Crystal & System & Functional & Remark & E$_{form}$ [eV] \\
\hline
GeGa$_2$Te$_4$ & neutral Vac$_\text{Te}$ (next to 6 Ga) in a sheet, pure-element reservoirs, 28-atom supercell & DFT-PBE & doubtful: it includes the strain energy of another functional's geometry & 0.7 \\